| Crystal | Space group | Case | Functional | Remark | Result | observed |
|---|---|---|---|---|---|---|
| strontium platinum germanide Sr<sub>3</sub>Pt<sub>4</sub>Ge<sub>2</sub> | C2/m | substitutional potassium impurity at the strontium site (K<sub>Sr</sub>) (12-fold site), on 1 of 9 sublattice sites | PET-OMat-S (machine-learned potential) | - | energy of substitution 1.7 eV | - |
| YBiO2I2 | P4mm | sheet, 2 layers | DFT (LDA) | - | cleavage energy 0.2 J m⁻² | - |
| Rb4IrO4 | C2/m | - | r2SCAN+rVV10 | - | maximum atom-resolved spin moment 1.353 μ_B | - |
| Ga<sub>5</sub>BAs<sub>6</sub> | Cm | neutral arsenic vacancy (V<sub>As</sub>) (site 3 of 6), 72 atoms per supercell | hybrid DFT (HSE06) | - | calculated widest gap in the density of states around E<sub>F</sub> 0.574 eV; calculated energy of the lowest unoccupied state relative to the highest occupied state 0.000 eV | - |
| CoS<sub>2</sub>O<sub>6</sub>F<sub>2</sub> | P-3 | - | rVV10 | without LO-TO splitting | highest phonon wavenumber at q = 0 (without LO–TO splitting) 1133 1/cm | - |
| tin germanide Sn<sub>7</sub>Ge<sub>9</sub> | P1 | neutral germanium-on-tin antisite (Ge<sub>Sn</sub>) (site 4 of 7), 32 atoms per supercell | hybrid DFT (HSE06) | - | calculated energy of the lowest unoccupied state relative to the highest occupied state 0.000 eV | - |
| BaPt<sub>2</sub>Al<sub>2</sub> intermetallic | I4/mmm | - | DFT (PBEsol) | - | lowest zone-centre optic mode frequency (negative when imaginary) 92.92 1/cm | - |
| cobalt germanide Co<sub>7</sub>Ge<sub>3</sub> | C2/m | - | MACE-MPA-0 (machine-learned potential) | - | volume per atom 12 A^3/atom | - |
| rock salt ZnO | Fm-3m | - | LAK | - | calculated widest gap in the density of states around E<sub>F</sub> 1.632 eV; calculated energy of the lowest unoccupied state relative to the highest occupied state 1.632 eV | ZnO (phase not stated): band gap = 3.37 eV (intrinsic ZnO) |
| ScPdCuSn | F-43m | (110) surface, 4.5 Å film | HSEsol | - | calculated E<sub>gap</sub> 0.0 eV | - |
| copper indium sulfide CuInS<sub>2</sub> | Pna2<sub>1</sub> | (010) slab, film thickness 7.7 Å | hybrid DFT (HSE06) | - | EA 4.0 eV | CuInS2 (chalcopyrite, I-42d): electron affinity = 4.04 eV |
| NbWIr<sub>3</sub>Co<sub>3</sub> intermetallic | Amm2 | substitutional ruthenium impurity at the iridium site (Ru<sub>Ir</sub>) (site 1 of 2), on 1 of 12 sublattice sites | DFT (PBEsol) | - | near-Fermi-level density of states (DOS, window half-width ≈ 0.4 eV) 0.738 states/eV per atom; spin polarisation of the electronic states near the Fermi level -0.19 %; net spin magnetisation per cell 0.371 μ_B; maximum atom-resolved spin moment 0.126 μ_B | - |
| strontium manganese nickel arsenide SrMnNiAs<sub>2</sub> | I-4m2 | (100) slab, film thickness 6.0 Å | DFT (PBEsol) | - | magnetization M 0.5 μB per atom | - |
| cadmium mercury zinc selenide Cd<sub>2</sub>Hg<sub>2</sub>ZnSe<sub>5</sub> | I-4m2 | - | HISS | - | calculated widest gap in the density of states around E<sub>F</sub> 1.153 eV; calculated energy of the lowest unoccupied state relative to the highest occupied state 1.153 eV | - |
| magnesium cobalt oxide MgCoO<sub>3</sub> | R-3 | - | DFT (r2SCAN) | - | volume per atom 9 A^3/atom | - |
| yttrium sulfide Y<sub>5</sub>S<sub>7</sub> | C2/m | substitutional phosphorus impurity at the sulfur site (P<sub>S</sub>) (site 2 of 4), on 1 of 21 sublattice sites | r2SCAN+rVV10 | - | energy of substitution 2.0 eV | - |
| BeCu2SiSe4 | I-42m | S substituting for Se, 1 in 16 | hybrid DFT (HSE06) | - | calculated widest gap in the density of states around E<sub>F</sub> 1.824 eV; calculated energy of the lowest unoccupied state relative to the highest occupied state 1.824 eV | - |
| Ta<sub>2</sub>NiAl<sub>3</sub> intermetallic | R-3m | substitutional silver impurity at the nickel site (Ag<sub>Ni</sub>), on 1 of 4 sublattice sites | DFT (PBEsol) | - | near-Fermi-level density of states (DOS, window half-width ≈ 0.4 eV) 0.487 states/eV per atom | - |
| beta-V2O5 | P21/m | Br substituting for O (site 5 of 5), 1 in 20 | r2SCAN+D3(BJ) | - | net spin magnetisation per cell 1 μ_B | - |
| SrLaIr intermetallic | P2<sub>1</sub>/m | substitutional platinum impurity at the iridium site (Pt<sub>Ir</sub>), on 1 of 8 sublattice sites | MACE-MPA-0 (machine-learned potential) | - | energy of substitution -1.0 eV | - |
| RhCo6Pt | P4/mmm | neutral Rh vacancy, 32-atom cell | PBEsol+DMFT | - | largest long-lived d-shell local moment in the paramagnetic state 1.194 μ_B; largest instantaneous d-shell magnetic moment 1.769 μ_B | - |
| manganese nitride MnN | I4/m | (110) slab, film thickness 15.8 Å | HSE12 | doubtful: it includes the strain energy of another functional's geometry | surface formation energy 1.0 J m⁻² | - |
| ZrTi<sub>2</sub>Mn intermetallic | P4/mmm | (110) slab, film thickness 6.4 Å | DFT (PBEsol) | - | vacuum work function 4.2 eV | - |
| ScZr<sub>2</sub>Rh<sub>4</sub>Zn intermetallic | R-3m | substitutional mercury impurity at the zinc site (Hg<sub>Zn</sub>), on 1 of 4 sublattice sites | hybrid DFT (HSE06) | - | near-Fermi-level density of states (DOS, window half-width ≈ 0.4 eV) 0.418 states/eV per atom | - |
| platinum nickel silicide PtNiSi | P4/nmm | (100) slab, film thickness 12.4 Å | DFT (r2SCAN) | - | surface formation energy 2.0 J m⁻² | - |
| magnesium zinc oxide MgZn<sub>3</sub>O<sub>4</sub> | I4/mmm | (100) slab, film thickness 6.4 Å | DFT (r2SCAN) | - | EA 3.3 eV | - |
| V<sub>3</sub>Cu intermetallic | Cmmm | (010) slab, film thickness 3.9 Å | r2SCAN+D3(BJ) | - | surface formation energy 2.9 J m⁻² | - |
| silver antimonide AgSb<sub>3</sub> | R-3m | - | HISS | - | near-Fermi-level density of states (DOS, window half-width ≈ 0.4 eV) 0.415 states/eV per atom | - |
| MgAg6Bi | P-6m2 | Au substituting for Ag (site 2 of 2), 1 in 18 | DFT (PBEsol) | - | energy of substitution -0.3 eV | - |
| Pt<sub>3</sub>TeS<sub>3</sub>Se<sub>2</sub> | P3m1 | - | DFT (LDA) | - | near-Fermi-level density of states (DOS, window half-width ≈ 0.4 eV) 0.251 states/eV per atom | - |
| MgScIr<sub>4</sub>Ga<sub>2</sub> intermetallic | P4/mmm | - | WC | - | near-Fermi-level density of states (DOS, window half-width ≈ 0.4 eV) 0.216 states/eV per atom | - |
| Mn5Si | P-62m | (10-10) surface, 7.3 Å film | DFT (PBEsol) | doubtful | vacuum work function 4.1 eV | - |